Formula  Symmetry  Case  Functional  Remark  Result
Cs2Hg3Sn2S8  P-1  Ga substituting for Hg (3-fold site), 1 in 6  HSE06 hybrid DFT  -  theoretical widest gap near the Fermi level 2.248 eV; theoretical gap between filled and empty levels 0.000 eV
CuIrS2  P2/m  (100) surface, 17.7 Å film  r2SCAN meta-GGA  -  theoretical smallest direct gap 0.574 eV
Hf4AuZnN2 (11-20) surface  No. 187  8.0 Å thick film  r2SCAN meta-GGA  -  density of states within about 0.2 eV of the Fermi level 0.511 states/eV per atom
Hf3TaS2Te6  No. 10  -  r2SCAN+D3(BJ)  -  mean distance from Te to its 3 nearest neighbours 2.847 Å
Th2Tl2Au2Se5S  Amm2  -  r2SCAN meta-GGA  doubtful: it includes the strain energy of another functional's geometry  formation energy -1.18 eV/atom
Cs3Cl2Br  P-3m1  -  PBEsol+D3(BJ)  -  volume 40.6 Å³/atom
In6P2As3Sb  No. 5  Se-for-P substitution (Se_P) (site 1 of 2), 1 of 6 replaced  r2SCAN meta-GGA  -  lattice constant a 6.158 Å; lattice constant b 18.40 Å; lattice constant c 6.151 Å; mean distance from the doped site to its 4 nearest neighbours 2.770 Å; change in volume per atom 1.699 %
Ba5V5O14  P-3m1  N substituting for O (2-fold site), 1 in 14  DFT (PBEsol)  -  density of states within about 0.4 eV of the Fermi level 0.344 states/eV per atom; spin polarisation near the Fermi level 58.87 %; net spin moment of the cell 4 μB; largest spin moment on one atom 1.248 μB